Pt2CuZn5 [I4/mmm]; HSE06 hybrid DFT; V/N: 14 Å³ per atom
ordered In0.4Ga0.6N [I-4m2], at 2 gigapascals; r2SCAN meta-GGA; V/N: 13 Å³ per atom
AgCuZnPbTe4 [I-4]; HSE06 hybrid DFT; electronic DOS in a window of about ±0.2 eV centered on the Fermi energy: 0.137 states/eV per atom
NaCaLaBr6 [P3], (11-20) in-plane biaxial strain of -0.75%; r2SCAN meta-GGA; εs: 11
rock-salt MgSe [Fm-3m], -3% uniaxial strain along [111]; RS-DDH; calculated minimum direct band gap: 3.466 eV; vs measured: unstrained MgSe (zinc blende, F-43m): band gap = 4.05 eV (300 K)
GaAl2N3 [P63mc], at 8 gigapascals; DFT (PBEsol); V/N: 10 Å³ per atom
FeAuF6 [R-3], +0.8% biaxial strain in the (10-10) plane; r2SCAN meta-GGA; V/N: 14 Å³ per atom
CdCu2O3 [Pmmn]; HSE06 hybrid DFT; calculated band-gap energy: 0.0 eV
ZnNi2Sb [Fm-3m]; SevenNet-0 (machine-learned potential); second-order elastic constant C11: 121.4 GPa; second-order elastic constant C12: 126.0 GPa; second-order elastic constant C44: 15.54 GPa
BaRu2Sn [R-3m]; MACE-MPA-0 (machine-learned potential); frequency of the lowest Γ-point optical mode (negative values denote imaginary frequencies): 45.10 1/cm
W3VSe4Te4 [Pmm2]; r2SCAN+rVV10; E_form: -0.4 eV per atom
Pd3Al [P63/mmc]; HSE06 hybrid DFT; electronic DOS in a window of about ±0.2 eV centered on the Fermi energy: 0.288 states/eV per atom; second-order elastic constant C11: 221.4 GPa; second-order elastic constant C12: 150.1 GPa; second-order elastic constant C13: 135.2 GPa; second-order elastic constant C33: 275.8 GPa; second-order elastic constant C44: -6.78 GPa